DFT results

At the ωB97M-V/SMD//B3LYP-D4 level, the aqueous cleavage of the Ge-H bond of GeH(GeH3)2-H (a cluster model of germanium) by F⁻ (2 further explicit waters, etchant at 1 mol/L, direct path with no adduct) (remark: this method missed its lab check; ωB97M-V's barriers for Ge and SiGe are far above those from measured etch rates) shows an overall free-energy barrier ΔG‡ (25 °C, largest climb from the reactants or any earlier minimum) of 165.4 kJ mol⁻¹, a log10 k (Eyring, per bond, k in s⁻¹, 25 °C, 1 M etchant) of -16.2 and a log_10 of the per-bond second-order Eyring rate constant (M⁻¹ s⁻¹) at 25 °C in the dilute limit of -16.2.
According to r2SCAN+rVV10, a surface N atom (bonded to 2 H and Si, and to Hf of the adsorbate; 0.1 Å above the adsorbate-free surface's top heavy atom) beside reacted HfI4 (split into HfI3 (on N) and I (on Si)) on Si3N4 (amorphous, 4.3 NH2 + 4.3 NH per nm²) (adsorption density 0.86 nm⁻²) (remark: one small patch, and a learned potential made the glass; the surface is metastable, as it has a lower form; other products may be lower) has a distance from N to its nearest bonded H neighbour of 1.01 Å, a largest bond length d(N–H) of 1.02 Å, a nitrogen–silicon bond length of 1.76 Å and a N(surface)-Hf(adsorbate) bond distance of 2.34 Å.
At the r²SCAN level, interstitial H in amorphous In-Ga oxide (In:Ga = 1:5) (charge -1, as a hydroxyl whose O is bonded to Ga at 1.86 Å, In at 2.11 Å, with the next O 1.62 Å from H) (remark: a learned potential made the glass; this method's wavenumbers just missed their lab check) shows a harmonic ν(O-H) of 3269 cm^-1, an O–H bond length of 0.986 Å and a H Bader charge of 0.62 e.
According to PBEsol, lithium niobate (No. 161) (LiNbO3-type phase, compressed in the [10-10] direction under uniaxial stress conditions) has a compressive true stress σ_true at 12% compressive strain of 25.4 GPa, a compressive true stress σ_true at 14% compressive strain of 30.4 GPa and a compressive true stress σ_true at 16% compressive strain of 35.7 GPa.
At the r2SCAN+rVV10 level, antipolar orthorhombic (Pbca) ZrO2 with Ba on 3.12% of the cation sites and compensating vacancies on 1.56% of the O sites (clamped to the polar phase's (111) plane at +3% biaxial strain, in its own lowest orientation, one quasi-random Zr31BaO63 cell) shows a mean q_B(Ba) of 1.55 e, a mean q_B(Zr) of 2.69 e and a mean q_B(O) of -1.35 e.
At the r2SCAN+rVV10 level, a free-standing (100) slab of monoclinic (P21/c) ZrO2 with 6 cation layers (1 HCl adsorbed on each surface per 28 Å² cell) (remark: not checked against measurements) shows an average nearest-neighbour bond length in cation plane 1 counted inwards from the surface (mean of upper and lower faces) of 2.151 Å, an average nearest-neighbour bond length in cation plane 2 counted inwards from the surface (mean of upper and lower faces) of 2.142 Å and an average nearest-neighbour bond length in cation plane 3 counted inwards from the surface (mean of upper and lower faces) of 2.143 Å.
At the r2SCAN+rVV10 level, the reaction AlEt3 → C6H14Al* + H* (by C-H scission; AlEt3 = triethylaluminium) at a full inhibitor layer of butanethiol (bound by BuSH → C4H9S* + ½ H2; 5.9 per nm²) on bare (110) face of molybdenum (1.54 nm² surface unit cell) (remark: not checked against measurements; a structure isn't fully relaxed; from a constrained structure, not a true saddle; the inhibitors move aside, over an unknown barrier) shows a saddle-point energy relative to the isolated reactants of 2.54 eV, an activation barrier relative to the adsorbed state of 3.10 eV and an increase in TS energy caused by the inhibitor, relative to the uninhibited surface, each at its best site of 4.72 eV.
According to HSE06 on r2SCAN geometries, an In atom (neighbours O at 2.07, 2.10, 2.11, 2.19 and 2.61 Å; H at 2.21 Å; nearest metal Ga at 3.21 Å; 2.21 Å from the defect) at interstitial H (charge 0; as H on metal; nearest metals Zn at 1.7 Å, In at 2.2 Å, Ga at 2.7 Å, Ga at 3.1 Å and Ga at 3.2 Å) in InGaZnO4 in the amorphous phase (remark: a learned potential made the glass; the structure isn't a minimum in HSE06; this form is never the stable one in HSE06) has a s-orbital spin population in the atom's PAW sphere of -0.006 electrons, a p-orbital spin population in the atom's PAW sphere of 0.003 electrons and a l = 2 spin population in the atom's PAW augmentation sphere of 0.013 electrons.
According to PBEsol on r2SCAN geometries, the O recoil in aluminum oxide (corundum, CN = 4 (Al), 190 atoms, 0 K, one run with E_PKA = 42.8 eV, directed ≈3° off a bond toward that neighbor, 3° off a PKA-to-ligand vector, 120° off [0001], impact parameter b = 0.1 Å to Al 1.9 Å ahead) (remark: not checked against measurements) has a maximum potential energy along the trajectory relative to the perfect crystal of 29.66 eV.
At the PW6B95-D3(BJ)//ωB97X-D3(BJ) (ωB97X-V for some structures) level, the product complex of the gas-phase reaction CoCp(CO)2 + SiH(NH2)3 → CoH(CO)2 + Si(NH2)3(cyclo[CHCHCHCHCH]) (singlet; second reactant: a molecular model of a hydride on nitride; surface modeled: silicon nitride) (remark: not checked against measurements) shows an enthalpy relative to the separated reactants at 298 K of 71.4 kJ mol⁻¹.
According to ωB97M-V//ωB97X-D3(BJ), the gas-phase ligand exchange MoCl5 + SiH2I2 → MoCl4I + SiH2ClI (remark: not checked against measurements) has an enthalpy of reaction at 298 K of -23.1 kJ mol⁻¹, a ΔG_r at 1 bar and 100 °C of -25.1 kJ mol⁻¹, a ΔG_r at 1 bar and 200 °C of -25.6 kJ mol⁻¹, a ΔG_r at 1 bar and 300 °C of -26.0 kJ mol⁻¹ and a ΔG_r at 1 bar and 400 °C of -26.3 kJ mol⁻¹.
According to HSE06 on r2SCAN+rVV10 geometries, polar orthorhombic (Pca21) HfO2 with Sn on 6.25% of the cation sites ((111) film at +2% biaxial strain, one quasi-random Hf30Sn2O64 cell) (remark: not checked against measurements) has a calculated VBM–CBM gap (counting any defect levels) of 5.58 eV.
According to transition-state theory with Eckart tunneling on PW6B95-D3(BJ)//ωB97X-D3(BJ) (ωB97X-V for some structures), the gas-phase oxygen transfer Ru(PhEt) + N2O → RuO(PhEt) + N2 (PhEt: ethylbenzene) (remark: the same calculation in ωB97M-V missed its lab check on rates; a lower saddle may exist; needs a change of spin, so may be far slower; overstated, as the saddle lies below the reactants) has a base-10 logarithm of the bimolecular rate constant in cm³ molecule⁻¹ s⁻¹ for the triplet path at 100 °C in the high-pressure limit of -12.2, a base-10 logarithm of the bimolecular rate constant in cm³ molecule⁻¹ s⁻¹ for the triplet path at 200 °C in the high-pressure limit of -12.7, a base-10 logarithm of the bimolecular rate constant in cm³ molecule⁻¹ s⁻¹ for the triplet path at 300 °C in the high-pressure limit of -12.9 and a base-10 logarithm of the bimolecular rate constant in cm³ molecule⁻¹ s⁻¹ for the triplet path at 400 °C in the high-pressure limit of -13.1.
At the r²SCAN level, 3C-SiC (space group F-43m) doped with 1.5×10²¹ cm⁻³ Bi occupying 3.12% of the C sites (without spin-orbit coupling, periodic arrangement of neutral dopant atoms, undoped bulk r2SCAN cell dimensions) (remark: not checked against measurements) shows an Ω_cell × rms electron–dopant matrix element M_kk′ for k and k′ 1.44 Å⁻¹ apart at 0.00 eV from the band edge of 170 eV Å³.
According to r2SCAN + T-matrix and Boltzmann transport, O on P's site in zinc-blende InP (F-43m) (charge +1, no free-carrier scattering, 1e20 defects/cm³) (remark: this method missed its lab check on dopants that give free carriers; the defect's scattering is probably a little low; the change in the bonds probably reaches beyond the atoms calculated) has a lattice thermal conductivity κ_L at 300 K for a boundary mean free path of 20 nm of 4.38 W/(m K), a lattice thermal conductivity κ_L at 300 K for a boundary mean free path of 100 nm of 11.0 W/(m K) and a lattice thermal conductivity κ_L at 300 K for a boundary mean free path of 1000 nm of 25.1 W/(m K).
According to rev-vdW-DF2, an ordered monolayer of the thiol C11H24S (R-SH → RS* + ½ H2, R = undecyl) on Au(111) (clean surface) (areal density 3.92 nm⁻², 2-molecule supercell) (remark: without the metal adatoms that real thiolates bind; without the herringbone reconstruction) has a N_gauche in the tails of 0 per cell, an avg. no. of bonds to substrate of 2 per molecule and an average S–Au bond length (molecule–surface) of 2.47 Å.
At the scalar-relativistic Hartree-Fock level, a two-atom system of uncharged Li and Cd in free space (b = 0 trajectory on the lowest electronic state found, as a function of relative translational energy) (remark: not checked against measurements) shows a distance of closest approach at 1 eV of 2.179 Å, a distance of closest approach at 3 eV of 1.782 Å, a distance of closest approach at 10 eV of 1.339 Å, a distance of closest approach at 30 eV of 1.026 Å, a distance of closest approach at 100 eV of 0.744 Å and a distance of closest approach at 300 eV of 0.514 Å.
At the ωB97X-D3(BJ) level, the gas-phase reaction Al(CH3CH(CH3)O)(CH3)2 + Si(NH2)(OSiH3)3 → Al(NHSi(OSiH3)3)(CH3CH(CH3)O)(CH3) + CH4 (second reactant: a molecular model of an amino group on oxide; surface modeled: silicon oxynitride) (remark: the new group bends back onto the metal, which a surface may not allow) shows a ΔS_r(T = 298 K, P = 1 bar) of -106.6 J/(mol K) and a zero-point vibrational energy contribution to the heat of reaction of 3.0 kJ mol⁻¹.
According to RPBE on rescaled r2SCAN geometries, a free-standing 0.63 nm thick (100) film of W (Im-3m) (4 atomic layers, 300 K, current along [001]) (remark: not checked against measurements; functionals differ widely on its moments) has a ballistic conductance per unit width for a Fermi level shift of -0.2 eV of 8.81 G₀/nm, a ballistic conductance per unit width for a Fermi level shift of -0.1 eV of 8.61 G₀/nm, a ballistic conductance per unit width for a Fermi level shift of +0.1 eV of 8.60 G₀/nm and a ballistic conductance per unit width for a Fermi level shift of +0.2 eV of 8.26 G₀/nm.
At the rev-vdW-DF2 level, c-[CCCH2CH2CHCHCH2CH]* + O* → c-[CCCH2CHCHCHCH2CH]* + OH* on Rh(211) shows a C–H distance in the transition state, breaking bond of 1.38 Å, a transition-state H–O distance for the bond being formed of 1.20 Å, a magnitude of the imaginary frequency at the transition state in the rigid-slab approximation of 1307 cm^-1, a total net Bader charge of the adsorbed species in the TS geometry of -0.94 e and a zero-point energy contribution to the forward activation barrier of -0.17 eV.
According to detailed balance with unit sticking on RPBE//rev-vdW-DF2, HCHO adsorbed on the Al-terminated Al3Ti(110) surface (remark: the same calculation in rev-vdW-DF2 missed its lab check on binding energies) has a common logarithm of the desorption rate coefficient k_des in s⁻¹ at 200 °C of 9.5, a common logarithm of the desorption rate coefficient k_des in s⁻¹ at 300 °C of 10.8 and a common logarithm of the desorption rate coefficient k_des in s⁻¹ at 400 °C of 11.7.
According to RPBE, the Σ5 (310)[001] symmetric tilt coincidence-site-lattice boundary in CsCl-type RuAl with Ta occupying the Ru site (1 solute atom per 0.84 nm²) (remark: not checked against measurements) has an impurity segregation energy at the most favourable site with respect to a substitutional lattice site in bulk RuAl (negative = exothermic) of -1.31 eV.
According to LAK on r2SCAN geometries, Si3Ge:As (P-4m2, [As] = 3.8×10²⁰ cm⁻³, 3.12% of Ge sites) (ordered alloy supercell, periodic charge-neutral doping, pristine r2SCAN lattice constants, SOC not included) (remark: the same calculation in HSE06 missed its lab check; the sampled k-points may miss some valleys) has an optical effective mass of the undoped host with the same number of electrons added in a jellium background of 0.440 m_e and an unscreened plasma frequency of the undoped host with the same number of electrons in a jellium background of 1.09 eV.
According to PBEsol, Zn/Ta co-substituted rutile TiO2 (1 Zn and 2 Ta per 8 f.u., each replacing one Ti) (energetically preferred among the configurations studied, no residual stress, space group No. 44 (Imm2), a ≤ b (ideal rutile host axes), monodomain at 0 K with strain held fixed) (remark: the same calculation in r2SCAN+rVV10 missed its lab check; functionals disagree on whether it's polar; the cell is polar, so this may be a frozen ferroelectric's response; undoped rutile TiO2 comes out much too soft) has a differential permittivity along c averaged over fields from −1 to +1 MV/cm of 163, an induced polarization along c at 1 MV/cm of 14.34 μC/cm² and a volumetric capacitive energy density at 1 MV cm⁻¹ along c of 6.49 J/cm³.